Crystal, Space group, Case, Functional, Result, lab value
rhombohedral scandium bromide, "R-3c, rhombohedral", -, r2SCAN+rVV10, ρ_calc 4.19 g/cc; energy relative to the most stable decomposition products 72 meV/atom; atomisation energy per atom 4.05 eV atom⁻¹, "ScBr3 (R-3): density 3.914 g/cm³, cohesive energy 3.68 eV per atom (heats of formation)"
orthorhombic PrFe2B6, "Cmmm, orthorhombic", -, PBE, ρ_calc 6.19 g/cc; energy relative to the most stable decomposition products 48 meV/atom; density of states at the Fermi level 0.33 per eV per atom, -
wurtzite manganese(II) oxide, -, -, r2SCAN, ρ_calc 4.58 g/cc; atomisation energy per atom 4.94 eV atom⁻¹, "MnO (Fm-3m): cohesive energy 915.1 kJ/mol (298 K); MnO (manganosite, Fm-3m): density 5.36 g/cm³"
AlAsO4, I41md, -, PBE, ρ_calc 4.91 g/cc; energy relative to the most stable decomposition products 74 meV/atom; atomisation energy per atom 5.05 eV atom⁻¹, "AlAsO4 (trigonal, P3121): density 3.36 g/cm³ (293 K, X-ray density)"
SrZn2P2, P-3m1, -, LAK, ρ_calc 4.42 g/cc; energy relative to the most stable decomposition products -104 meV/atom, -
cubic SrZrO3, Pm-3m, -, r2SCAN, ρ_calc 5.28 g/cc; energy relative to the most stable decomposition products 51 meV/atom; atomisation energy per atom 6.74 eV atom⁻¹, "density 5.48 g/cm³ (cubic, theoretical (X-ray) density)"
Na2Cu5S5, P3m1, -, r2SCAN, ρ_calc 4.19 g/cc; energy relative to the most stable decomposition products 39 meV/atom; atomisation energy per atom 3.58 eV atom⁻¹; density of states at the Fermi level 0.51 per eV per atom, -
monoclinic LiOH·H2O, "Cm, monoclinic", -, r2SCAN+rVV10, ρ_calc 1.57 g/cc; energy relative to the most stable decomposition products 43 meV/atom; atomisation energy per atom 3.73 eV atom⁻¹, "LiOH(H2O) (monoclinic, C2/m): density 1.51 g/cm³"
rhombohedral ZnHf3P2N8, "R-3m, rhombohedral", -, r2SCAN, ρ_calc 8.55 g/cc; atomisation energy per atom 5.62 eV atom⁻¹; density of states at the Fermi level 0.16 per eV per atom, -
monoclinic MgVP2O7, "C2, monoclinic", -, r2SCAN+U, ρ_calc 3.44 g/cc; energy relative to the most stable decomposition products 18 meV/atom, -
tetragonal MgP2H4, "I-4m2, tetragonal", -, r2SCAN, ρ_calc 1.06 g/cc; energy relative to the most stable decomposition products 20 meV/atom; atomisation energy per atom 2.76 eV atom⁻¹, -
trigonal PtSeS, "P3m1, trigonal", -, r2SCAN+rVV10, ρ_calc 8.55 g/cc; energy relative to the most stable decomposition products 11 meV/atom; atomisation energy per atom 4.37 eV atom⁻¹, -
hexagonal ScVH4, "P63/mmc, hexagonal", -, r2SCAN, ρ_calc 3.55 g/cc; energy relative to the most stable decomposition products 114 meV/atom; atomisation energy per atom 3.41 eV atom⁻¹; density of states at the Fermi level 0.22 per eV per atom, -
trigonal CsCrVCl6, "P3m1, trigonal", -, r2SCAN+U, ρ_calc 2.70 g/cc; energy relative to the most stable decomposition products 17 meV/atom, -
tetragonal Cs2AuGaCl6, "I4/mmm, tetragonal", without spin polarization, r2SCAN+rVV10, ρ_calc 4.39 g/cc; atomisation energy per atom 3.20 eV atom⁻¹, -
Ta9Te4, R-3m, -, r2SCAN+rVV10, ρ_calc 11.77 g/cc; energy relative to the most stable decomposition products 224 meV/atom; atomisation energy per atom 6.56 eV atom⁻¹; density of states at the Fermi level 0.55 per eV per atom, -
monoclinic Fe2VS4, "Cc, monoclinic", -, r2SCAN+rVV10, ρ_calc 4.16 g/cc; energy relative to the most stable decomposition products 43 meV/atom; atomisation energy per atom 4.64 eV atom⁻¹, -
tetragonal BaZn2Sb2, "I4/mmm, tetragonal", -, r2SCAN+rVV10, ρ_calc 6.26 g/cc; atomisation energy per atom 2.85 eV atom⁻¹; density of states at the Fermi level 0.06 per eV per atom, -
rhombohedral Mg2CdF6, "R-3, rhombohedral", -, r2SCAN+rVV10, ρ_calc 4.33 g/cc; atomisation energy per atom 4.41 eV atom⁻¹, -
orthorhombic vanadium(III) chloride, "Fddd, orthorhombic", -, r2SCAN+U, ρ_calc 2.70 g/cc, VCl3 (R-3): density 2.87 g/cm³ (X-ray density)
rhombohedral K4FeTe3O12, "R-3m, rhombohedral", -, r2SCAN, ρ_calc 4.86 g/cc; energy relative to the most stable decomposition products 50 meV/atom; atomisation energy per atom 3.89 eV atom⁻¹, -
trigonal Ba3Pb2Al2O10, "P-3m1, trigonal", -, r2SCAN, ρ_calc 5.81 g/cc; energy relative to the most stable decomposition products 130 meV/atom; atomisation energy per atom 5.15 eV atom⁻¹, -
orthorhombic Cs2MgTiS4, "Fddd, orthorhombic", -, PBE, ρ_calc 2.82 g/cc; atomisation energy per atom 3.98 eV atom⁻¹, -
KAlS2, I-42d, -, r2SCAN+rVV10, ρ_calc 2.21 g/cc; energy relative to the most stable decomposition products 55 meV/atom; atomisation energy per atom 4.18 eV atom⁻¹, -